| formula | symmetry | case | theory | result | observed |
|---|---|---|---|---|---|
| YIn2Te | P4/mmm | - | r2SCAN+rVV10 | average volume per atom 28.2 Å³/atom | - |
| RbNbBr6 | I-4 | temperature: 600, doping: 21 | a constant relaxation time in r2SCAN with spin-orbit coupling | n-type Seebeck coefficient S (CRTA, n = 10²¹ cm⁻³, T = 600 K) -172 μV K⁻¹; S (p-type, 10²¹ cm⁻³, 600 K, constant τ) 179 μV K⁻¹ | - |
| NbSeS | P6_3mc | - | DFT-PBEsol | density ρ 5.71 g cm⁻³; DOS(E_F) 0.91 per eV per atom | - |
| CsPbSF | Pmn2_1 | - | DFT (r2SCAN) | enthalpy of formation -1.73 eV/atom | - |
| cuprite-type Ag2O | - | - | DFT (r2SCAN) | density ρ 7.15 g cm⁻³; E_hull (compound itself excluded from the hull) -10 meV per atom; crystal binding energy relative to isolated atoms 3.01 eV/atom | density = 7.14 g/cm³ (cubic, 289.65 K), cohesive energy = 849.32 kJ/mol, or 2.9342 eV per atom (enthalpy of atomisation at 298.15 K) |
| KBiF6 | Ia-3 | - | r2SCAN+rVV10 | density ρ 4.58 g cm⁻³; E_hull (compound itself excluded from the hull) 13 meV per atom; crystal binding energy relative to isolated atoms 3.51 eV/atom | - |
| Ni4PtGaP | P4/mmm | - | DFT (r2SCAN) | density ρ 10.43 g cm⁻³; crystal binding energy relative to isolated atoms 4.86 eV/atom; DOS(E_F) 0.158 per eV per atom | - |
| NiRhH2 | R-3m | - | isotropic Eliashberg theory in PBEsol | T_c (isotropic Migdal–Eliashberg) 0.1 K | - |
| Zr2TiNbSb2 | P-4m2 | - | DFT (r2SCAN) | density ρ 7.56 g cm⁻³; crystal binding energy relative to isolated atoms 5.28 eV/atom; DOS(E_F) 0.597 per eV per atom | - |
| NaThH4 | P4/mmm | - | DFT (r2SCAN) | calculated E_g 0.00 eV | - |
| Rb2Ni3Se4 | Fmmm | - | r2SCAN+rVV10 | DOS effective mass of electrons m_de 1.95 m₀; effective electron mass m_n* in the direction of lowest mass 0.69 m₀; maximum directional electron effective mass 1.85 m₀; energy of the next band above the CBM at the same k-point, relative to the CBM 0.68 eV; valence-band DOS effective mass 3.65 m₀; m_h* along the lightest direction 0.99 m₀ | - |
| BaSr | Pm-3m | - | r2SCAN, quasi-harmonic to first order | r2SCAN-calculated average linear thermal expansivity at T = 300 K 23.9 ppm/K; mode-averaged Grüneisen parameter at 300 K calculated with the r²SCAN functional 0.97; r2SCAN thermal pressure coefficient at 300 K 0.68 MPa/K | - |
| NaLiZn2P2 | P6_3mc | - | hybrid DFT (HSE06) | calculated smallest direct gap 1.73 eV | - |
| Sb2(AsO4)(PO4) | P2_1/m | - | DFT (r2SCAN) | enthalpy of formation -1.70 eV/atom | - |
| Bi3Se2S2Cl | C2/m | - | r2SCAN+D4 | enthalpy of formation -0.56 eV/atom | - |
| KNb4O6 | P4/mmm | - | DFT (r2SCAN) | ħω_p (r²SCAN) 3.48 eV; 300 K resistivity of 8-nm-wide square nanowires calculated with the r²SCAN functional 63.8 μΩ·cm; phonon contribution to the resistivity at 77 K (Ziman formula, r2SCAN meta-GGA) 6.48 μΩ·cm; temperature coefficient of the phonon-limited resistivity at 300 K in r2SCAN 0.395 % per K; r2SCAN Drude scattering time τ at 300 K 7.4 fs; ratio of the resistivity along the least conductive direction to that along the most conductive 1.04 | - |